Q: What does PBE give for a sheet of ReWNbS6 (+1% in-plane uniaxial strain perpendicular to the shortest lattice vector)?
A: The transverse strain in the plane is -0.231 %.

Task: estimate the PBE result for a sheet of HfSnSeS3 (-1.6% uniaxial strain in its plane, at right angles to a shortest lattice vector).
Answer: transverse strain in the plane 0.300 %

Task: estimate the PBEsol result for a sheet of HfVS4 (-0.8% uniaxial strain in its plane, at right angles to a shortest lattice vector).
Answer: transverse strain in the plane 0.107 %

Q: What does LDA give for a sheet of WReS4 (+1% uniaxial strain in its plane, at right angles to a shortest lattice vector)?
A: The transverse strain in the plane is -0.198 %.

Q: What does PBEsol give for a sheet of SbVSe4 (+0.8% in-plane uniaxial strain perpendicular to the shortest lattice vector)?
A: The transverse strain in the plane is -0.504 %.

Q: What does LDA give for a sheet of NbWTe4 (+1% uniaxial strain along a shortest lattice vector)?
A: The transverse strain in the plane is -0.261 %.

Task: estimate the PBEsol result for a sheet of SnZrSe4 (+0.5% in-plane uniaxial strain perpendicular to the shortest lattice vector).
Answer: transverse strain in the plane -0.112 %

Q: What does r²SCAN give for a sheet of PbO (-2.4% in-plane uniaxial strain perpendicular to the shortest lattice vector)?
A: The transverse strain in the plane is 0.659 %.

Q: What does PBE give for a sheet of ReMoSe4 (-1.6% in-plane uniaxial strain perpendicular to the shortest lattice vector)?
A: The transverse strain in the plane is 0.371 %.

Q: What does PBEsol give for a sheet of In8Te2Se5S (-1.5% uniaxial strain in its plane, at right angles to a shortest lattice vector)?
A: The transverse strain in the plane is 0.441 %.

Q: What does PBEsol give for a sheet of As2Se3 (uniaxial strain εxx = +1.6%, x ∥ shortest lattice vector)?
A: The transverse strain in the plane is -0.392 %.

Q: What does PBEsol give for a sheet of VSnS4 (+2% uniaxial strain in its plane, at right angles to a shortest lattice vector)?
A: The transverse strain in the plane is -0.598 %.